Computed values

We ran PET-MAD-S 1.6 (machine-learned potential) on Pb2HgSnTeSe3 in Pm and found that its formation energy from the elements is -0.43 eV/atom. We ran DFT (PBEsol) on a neutral F vacancy in Hg2Zn2OF6 in Fd-3m (44-atom cell, from the pure elements) and found that its formation enthalpy is 3.03 eV. When Mo$_2$Co$_3$Si$_4$ in #44 is calculated with DFT (r2SCAN), the lattice constant a is 3.846 Å, the b is 11.59 Å, the c is 5.466 Å, the calculated density is 6.556 g/cm^3, the average nearest-neighbor distance is 2.340 Å and the shortest interatomic contact is 2.322 Å. When HfRh$_2$Zn in #225 is calculated with optPBE-vdW, the DOS within ~0.4 eV of E$_F$ is 0.286 states/eV per atom. We ran AM05 on a Be dopant on a Cu site (Be$_{Cu}$) in delafossite LaCuO$_2$ in #166 (25% Be substitution) and found that its net spin magnetic moment per cell is 0.970 Bohr magnetons and its highest spin moment of any atom is 0.041 Bohr magnetons. We ran DFT (r2SCAN) on a (10$\bar{1}$0) slab of YbCdSn in #189 (19.4 Å thin film) and found that its work function is 3.47 eV. When a neutral Zn vacancy (V$_{Zn}$) in Ti$_6$ZnSn in #200 (32 atoms per supercell) is calculated with DFT (PBEsol), the DOS within ~0.4 eV of E$_F$ is 1.385 states/eV per atom. When a neutral Si vacancy in Au6Si in P4/mmm (28-atom cell) is calculated with hybrid DFT (HSE06), the DOS within ~0.4 eV of E$_F$ is 0.244 states/eV per atom.